LAK on r2SCAN geometries gives an O atom (bonded to 1 In and 3 Zn; 3.26 Å from the defect) at interstitial H (charge -1; as a hydroxyl; nearest metals Zn at 2.3 Å, In at 2.4 Å, Zn at 2.4 Å, Zn at 2.5 Å and Zn at 2.8 Å) in amorphous InGaZnO4 (remark: such values missed their lab check; a learned potential made the glass; it may ionize in a larger cell; metals trap two of the electrons, and in HSE06 such forms are almost never as stable as charge +1; includes a lasting rearrangement of the glass; the sign means little, as η is near 1) a ¹⁷O quadrupolar coupling constant C_Q of 2.37 MHz. HSE06-D3(BJ)//r2SCAN+rVV10 predicts that the reaction In* + 3 F* + 2 SiBr4(g) → In vacancy + InFBr2(g) + 2 SiFBr3(g) at a top In atom (originally bonded to 6 F) on (01-12) facet of InF3 (1.17 nm² cell) (remark: r2SCAN+rVV10 missed its lab check on which materials etch) has an overall energy of reaction per atom etched of 2.15 eV. r2SCAN ΔSCF on r2SCAN+rVV10 geometries predicts that a Cl atom (bonded to Ta of the surface) of reacted HCl (split into Cl (on Ta) and H (on Ta)) on clean (100) facet of the cubic polymorph of TaN (distorted structure) (coverage 0.65 per nm²) (remark: its lab check passed, but had no case like this; the thin slab distorts; the surface is metastable, as it has a lower form; the slab is probably too thin, so it may be 0.4 eV off; other products may be lower) has a binding energy of the Cl 2p3/2 photoemission line (zero at the Fermi level, calibrated using one measured line) of 198.43 eV. DFT-r2SCAN predicts that a Zn atom (neighbours O at 1.87, 1.96, 2.05 and 2.08 Å; nearest metal Ga at 2.79 Å; 2.65 Å from the defect) at interstitial H (charge +1; as a hydroxyl; nearest metals Ga at 2.5 Å, Zn at 2.6 Å, Zn at 2.6 Å, Zn at 2.7 Å and Zn at 2.7 Å) in amorphous phase of In-Ga-Zn-O with 1:3:2 cation stoichiometry (remark: such values missed their lab check; a learned potential made the glass) has a ⁶⁷Zn NMR quadrupolar coupling parameter C_Q of -28.8 MHz and an electric-field-gradient (EFG) asymmetry η of 0.22. LC-ωPBE-D3(BJ)/SMD//B3LYP-D4 gives the aqueous Ge(GeH3)(SiH3)(OH)-SiH3 + HF2⁻ reaction (Ge–Si cleavage, SiGe cluster model) (3 further explicit waters, etchant at 1 mol/L, direct path with no adduct) (remark: this method missed its lab check; no saddle was found, so a constrained structure stands in for it) a G_rel of the first TS (Ge-F forming, Ge-Si breaking) at 25 °C, referenced to the free reactants of 163.2 kJ mol⁻¹. DFT-r2SCAN gives zinc interstitial in amorphous Ta2O5 (charge +2, Fermi level at mid-gap, mean over cells' lowest sites) (remark: not checked against measurements; a learned potential made the glass) an E_sol (ref. bulk Zn) of -1.79 eV and a solution energy relative to a free Zn atom of -3.27 eV. transition-state theory on RPBE with r2SCAN+rVV10's prefactor gives an isolated Mo adatom on one Pt layer pseudomorphic with Ru(0001) (remark: not checked against measurements; the added element's arrangement is assumed) a single-path hopping rate in the most favorable direction at 25 °C of 8.1e+09 s⁻¹, a single-path hopping rate in the most favorable direction at 100 °C of 2.4e+10 s⁻¹ and a single-path hopping rate in the most favorable direction at 250 °C of 8.4e+10 s⁻¹. DD-PBE0 on HSE06 geometries gives O on N's site in Si2N2O (space group Cmc21) (charge 0, spin 1/2, about C1 symmetry, nucleus: O with 2 Si at 1.63 Å, part of the defect, 2.9 Å from the atom with the most spin) (remark: this charge is never the stable one) an a_iso(¹⁷O) of 0.13 MHz, a uniaxial hyperfine constant b of the oxygen-17 nucleus (A∥ = a + 2b) of -0.16 MHz, a quadrupolar coupling constant χ of oxygen-17 of -5.22 MHz and a Voronoi spin population of the atom of 0.000 electrons. RPBE gives a Si dangling bond back-bonded to three Si atoms near the Al2O3/Si(001) interface (0.5 Å into the Si from interface 2, the lower (001) face of Si against Al2O3, total charge 0, reaction: Si• + H2O → Si-OH + H) (remark: one path at one site in one model; the released atom ends up bonded, not free; the start was held apart, and is no minimum; the path dips below its start; not checked against measurements) an energy change from the isolated neutral dangling bond and gaseous H2O to the initial state of 0.33 eV. transition-state theory on rev-vdW-DF2//r2SCAN+rVV10 gives bis(ethylcyclopentadienyl)ruthenium adsorbed on a full inhibitor layer of 2,2,6,6-tetramethyl-3,5-heptanedione (enol) (bound by Hthd + OH* → C11H19O2* + H2O; 1.4 per nm²), less one molecule per cell, on amorphous SiO2 with 4.1 OH per nm² (1.45 nm² cell, gas at 10 Pa) (remark: not checked against measurements; one patch of a glass that a learned potential made; the slab has a lower form; with estimated vibrations) a lg θ_eq for molecular adsorption at 250 °C, with no reactions considered of -6.3. r2SCAN+rVV10 gives AlMe3 adsorbed on Si0.5Ge0.5(100)-(2×1), with one Cl on each dimer atom (coverage 0.82 per nm², reacted: split into AlC2H6Cl (with Cl from the surface, on Cl) and CH3 (on Si), 1 Al-C bond opened) (remark: not checked against measurements; one random arrangement of the alloy; counts from the monomer, though the vapour can be largely dimers; other products may be lower) an energy change on reactive adsorption of the gas-phase molecule (negative if exothermic) of -1.64 eV. r2SCAN with spin–orbit coupling gives Al6Re (space group Cmcm) (remark: not checked against measurements) a specific Sharvin conductance, (001) plane of 0.308 ×10¹⁵ S/m², a specific Sharvin conductance, (100) plane of 0.192 ×10¹⁵ S/m², a specific Sharvin conductance, (010) plane of 0.275 ×10¹⁵ S/m², a specific Sharvin conductance, (110) plane of 0.235 ×10¹⁵ S/m², a specific Sharvin conductance, (101) plane of 0.243 ×10¹⁵ S/m² and a specific Sharvin conductance, (011) plane of 0.279 ×10¹⁵ S/m². transition-state theory on rev-vdW-DF2//r2SCAN+rVV10 gives the reaction Hf(NEtMe)4 → Hf(NEtMe)3* + NEtMe* (Hf(NEtMe)4 = tetrakis(ethylmethylamido)hafnium) at a full inhibitor layer of acetylacetone (enol) (bound by Hacac → C5H7O2* + ½ H2; 2.7 per nm²) on clean W(110) (1.48 nm² cell, gas at 10 Pa) (remark: not checked against measurements; from a constrained structure, not a true saddle; with estimated vibrations) a log10 of the forward rate constant from the adsorbed state (s⁻¹) at 250 °C of -51.1. r2SCAN+rVV10 gives the reaction O-H* + Hf(NMe2)4 → O-Hf(NMe2)3* + HNMe2 (Hf(NMe2)4 = tetrakis(dimethylamido)hafnium) at a full inhibitor layer of butanethiol (bound by BuSH + OH* → C4H9S* + H2O; 3.0 per nm²) on monoclinic ZrO2(-111), hydroxylated (4.5 bridging OH per nm²) (1.33 nm² cell) a d_TS(H–N), reacting atoms of 1.53 angstrom, a d_TS(Hf–O), reacting atoms of 2.45 angstrom, a d_TS(O–H), reacting atoms of 1.07 angstrom and a d_TS(Hf–N), reacting atoms of 2.23 angstrom. rev-vdW-DF2 gives the elementary step RuCl2(CO)2* + * → RuCl(CO)2* + Cl* on RuAl(100) with Al termination (remark: the barrier may be too low, as DFT didn't follow the whole path) a Ru-Cl bond length in the transition state (breaking bond) of 3.54 angstrom, an absolute value of the transition-state imaginary frequency, frozen slab of 46 cm⁻¹, a net adsorbate charge at the transition state from Bader analysis of -2.30 e and a ZPE(TS) − ZPE(reactant state) of 0.01 eV. r2SCAN+rVV10 predicts that a lone Sb atom on free-standing graphene with a six-atom hole made by deleting a single ring (remark: this method missed its lab check; the saddle is unconfirmed) has an E_TS (through-sheet penetration, free atom = 0) of -5.67 eV, a relative energy of the pass-through transition state (zero: Sb atom in its bulk) of -2.88 eV and an energy of the penetration transition state referenced to the adatom on the pristine sheet of -5.50 eV.